First-principles data

optB88-vdW gives SrScPt2Ga2 in P-3m1 a theoretical energy gap of 0.00 eV.
r2SCAN+D3(BJ) gives PbRuO3 in No. 11 (external pressure of 6 GPa) a theoretical energy gap of 0.33 eV.